When the point defect W_Ta in TaK3Se2Po2 (Fmm2, orthorhombic) (substitution level 1/4) is calculated with DFT (r2SCAN), the net μ_spin per cell is 1 μB and the maximum local spin moment is 0.606 μB.

When the point defect Fe_Mn (9-fold site) in Mn2Ca2O2SSe (P1, triclinic) (substitution level 1/8) is calculated with BEEF-vdW, the net μ_spin per cell is 1 μB and the maximum local spin moment is 4.173 μB.

When the point defect Cd_Y in perovskite GaYO3 (substitution level 1/8) is calculated with DFT (r2SCAN), the net μ_spin per cell is 1 μB and the maximum local spin moment is 0.273 μB.

We ran DFT (r2SCAN) on the point defect Mn_Ti in columbite TiO2 (substitution level 1/8) and found that its net μ_spin per cell is 3 μB and its maximum local spin moment is 2.612 μB.

We ran DFT-PBEsol on the neutral point defect Fe_i in FeNa4O3 (Cc, monoclinic) (48-atom simulation cell) and found that its net μ_spin per cell is 26 μB and its maximum local spin moment is 3.112 μB.

We ran r²SCAN+rVV10 on the neutral point defect H_i in MnBaS2O8 (R-3, rhombohedral) (36-atom simulation cell) and found that its net μ_spin per cell is 14.07 μB and its maximum local spin moment is 4.257 μB.

When the neutral point defect Va_Pt (site 5 of 5) in Pt14MnNb (P4/mmm, tetragonal) (32-atom simulation cell) is calculated with DFT-PBEsol (remark: doubtful), the net μ_spin per cell is 7.764 μB.

When a neutral In vacancy in MgIn2Se4 (P-42m) (28-atom cell) is calculated with DFT (r2SCAN), the net μ_spin per cell is 1 μB and the maximum local spin moment is 0.153 μB.

When B substituting for C in MnCO3 (P2/c) (1 in 6) is calculated with DFT (r2SCAN) (remark: not the ground state), the net μ_spin per cell is 29 μB and the maximum local spin moment is 4.380 μB.

When the point defect Fe_Cu (site 1 of 3) in γ-MoCuO4 (substitution level 1/6) is calculated with r²SCAN+rVV10, the net μ_spin per cell is 9 μB and the maximum local spin moment is 3.913 μB.

We ran HSE03 on the point defect Cr_W in WMnN2 (P6_3/mmc, hexagonal) (substitution level 1/8) (remark: doubtful: the result may owe much to the strain of another method's geometry) and found that its net μ_spin per cell is 39.24 μB.

We ran DFT (r2SCAN) on the point defect Sb_Sn in SnAl2ZnO6 (R3, rhombohedral) (substitution level 1/4) and found that its net μ_spin per cell is 1 μB and its maximum local spin moment is 0.189 μB.

When Ru substituting for Nb in Mg2ScNbO6 (R3) (1 in 4) is calculated with r²SCAN+D3(BJ), the net μ_spin per cell is 3 μB and the maximum local spin moment is 1.781 μB.

When the point defect Te_I in FeSrO6I (P312, trigonal) (substitution level 1/6) is calculated with DFT (r2SCAN) (remark: not the ground state), the net μ_spin per cell is 29 μB and the maximum local spin moment is 4.052 μB.

When the neutral point defect Va_Ru in Cu2RuTi3 (P4/mmm, tetragonal) (24-atom simulation cell) is calculated with DFT-PBEsol (remark: doubtful), the net μ_spin per cell is 2.756 μB.

When a neutral H interstitial in SrBPO5 (P3121) (24-atom cell) is calculated with DFT-PBEsol, the net μ_spin per cell is 1 μB.